We ran DFT-PBEsol on cubic Nb6IrRh (space group Pm-3) and found that its average volume per atom is 16.7 Å^3/atom. When tetragonal PdAuZn (space group I4mm) (+1.5% equibiaxial strain in (001)) is calculated with DFT-PBEsol, the average volume per atom is 14.9 Å^3/atom. When CaFe2Si2N (space group I4/mmm) is calculated with MACE-MPA-0 (machine-learned potential), the average volume per atom is 13.3 Å^3/atom. We ran optB88-vdW on monoclinic AlInS2Se (space group Cc) and found that its formation energy from the elements is -0.91 eV per atom.